First-principles data

At the r2SCAN+rVV10 level, the reaction Si-O + HCl → Si-Cl + H-O of one molecule with one Si-O bond in vitreous Al$_2$SiO$_5$ (at a typical Si–O–Si linkage of 144°, breaking bond 1.61 Å, target Si bonded to 4 O, leaving O to 2 Si) (remark: a learned potential made the glass; other bonds change too; includes a lasting rearrangement of the glass) shows a ZPVE contribution to the reactant-complex energy (w.r.t. the infinitely separated molecule and glass) of 0.07 eV and a ΔZPE of reaction (vs. free molecule + bare glass) of 0.16 eV.